## monoclinic Ca2P2O7 (No. 12)
optB88-vdW+U results
theoretical electronic band gap: 5.30 eV
observed: Ca2P2O7 (phase not stated): optical gap = 8.3 eV

## orthorhombic ZnPtRhNb (No. 22)
r²SCAN+D3(BJ)-ATM results
theoretical electronic band gap: 0.00 eV

## ZrAuCd4 (P6/mmm), on the lattice of ZrAuZn4
r²SCAN results
theoretical electronic band gap: 0.00 eV

## antiperovskite Mn4N (Pm-3m), +1% uniaxial strain along [001]
HSE results
theoretical electronic band gap: 0.00 eV

## tetragonal Al2CuNiRu (No. 107), +2.4% [110] uniaxial strain, lateral dimensions fixed
HSE results
theoretical electronic band gap: 0.00 eV

## tetragonal RuRb2O2Cl4 (No. 139)
GGA-PBEsol results
theoretical electronic band gap: 1.38 eV

## monoclinic ZnHgMg4O6 (No. 12)
r²SCAN-L results
theoretical electronic band gap: 1.77 eV

## CsAg2RhF6 (R-3), +0.8% uniaxial strain along [11-20]
GGA-PBEsol results
theoretical electronic band gap: 1.50 eV

## tetragonal BiCa4S2I (No. 139)
TPSSh results
theoretical electronic band gap: 1.65 eV

## monoclinic BiSrBS4 (No. 12)
PBE0 results
theoretical electronic band gap: 3.20 eV

## NbMo2Cu (Ama2)
GGA-PBEsol results
theoretical electronic band gap: 0.00 eV

## trigonal GaInTe (No. 156), under uniaxial strain of +2% in the [0001] direction
HSE results
theoretical electronic band gap: 0.00 eV

## cubic PbGaFe (No. 216)
r²SCAN-L results
remark: not the ground state
theoretical electronic band gap: 0.00 eV

## tetragonal InNaRb2F6 (No. 87), +3.6% (110) biaxial strain, out-of-plane dimension fixed
HSE results
theoretical electronic band gap: 7.48 eV

## LiHgN (R3m)
GGA-PBEsol results
theoretical electronic band gap: 0.00 eV

## orthorhombic TiHfTe4 (No. 44)
TPSS results
remark: doubtful: the cell's symmetry or starting geometry may have kept it from a lower structure
theoretical electronic band gap: 0.00 eV

## rhombohedral GeSn2S6 (No. 148)
DFT-LDA results
theoretical electronic band gap: 1.05 eV

## ScGaCo2 (I4/mmm)
GGA-PBEsol results
theoretical electronic band gap: 0.00 eV

## rhombohedral Al3In4As2Sb5 (No. 160), +3% [0001] uniaxial strain, lateral dimensions fixed
r²SCAN results
theoretical electronic band gap: 0.00 eV

## rhombohedral Sr2SeTe (No. 166)
TPSSh results
theoretical electronic band gap: 2.41 eV

## orthorhombic YTeBr (No. 59), +2% (001) biaxial strain, out-of-plane dimension fixed
evGW0@PBEsol results
theoretical electronic band gap: 2.68 eV

## orthorhombic MoS3 (No. 74), -1% equibiaxial strain in (001)
r²SCAN-L results
theoretical electronic band gap: 0.00 eV

## orthorhombic AlMgZr2 (No. 47)
HSE results
theoretical electronic band gap: 0.00 eV

## CoHgC4N4Se3S (P1), on the lattice of CdHgC4N4Se3S
evGW0@r²SCAN results
theoretical electronic band gap: 3.38 eV